Calculated properties

Cs2KCo3Se6 in C2/m, +2.4% biaxial strain in the (100) plane | HSE06 | longest distance from Se to its first shell of neighbours: 2.513 Å | strain normal to the (100) plane: -2.091 %
ScSb$_2$Se$_2$S$_2$Br in C2/m, no. 12, +1% axial strain in the [010] direction | r2SCAN+D3(BJ) | longest distance from Se to its first shell of neighbours: 2.696 Å | mean transverse strain: -0.424 %
SeTe2 in P1, -0.5% biaxial strain in the (001) plane | HSE06+D3 | longest distance from Se to its first shell of neighbours: 2.595 Å | strain normal to the (001) plane: -0.085 %
AsSeCl in C2/m, at 1 GPa | rVV10 | longest distance from Se to its first shell of neighbours: 2.606 Å | change in volume: -3.186 %
SnPbBa$_2$Se$_3$S in Pm, no. 6, uniaxial ε_[001] = +2%, ε$_⊥$ = 0 | PBEsol (remark: doubtful) | longest distance from Se to its first shell of neighbours: 3.309 Å
In$_2$ZnS$_2$Se$_2$ in P1, no. 1 | HSE06 | longest distance from Se to its first shell of neighbours: 2.596 Å
TeSe$_2$ in C2, no. 5, +1.6% axial strain in the [010] direction | HSE06+D3 | longest distance from Se to its first shell of neighbours: 2.558 Å
monoclinic Mg8SSeTe6 in #6, uniaxial [010] strain of -2% | HSE06 | longest distance from Se to its first shell of neighbours: 2.583 Å | mean transverse strain: 0.660 %
potassium fluoroselenite in P2$_1$/m, no. 11, -0.8% axial strain in the [100] direction | HSE06 | longest distance from Se to its first shell of neighbours: 1.634 Å | mean transverse strain: 0.219 %
SbSeCl in C2/m, no. 12, (100) plane strained biaxially by +2% | HSE06+D3 | longest distance from Se to its first shell of neighbours: 2.781 Å
Zn$_2$Cd$_4$SeS$_3$Te$_2$ in C2, no. 5, (001) plane strained biaxially by -3% | HSE06 | longest distance from Se to its first shell of neighbours: 2.635 Å | strain normal to the (001) plane: 3.710 %
Be$_3$HgS$_2$Se$_2$ in Pmm2, no. 25, (001) plane strained biaxially by +1.6% | r2SCAN | longest distance from Se to its first shell of neighbours: 2.261 Å | strain normal to the (001) plane: -1.451 %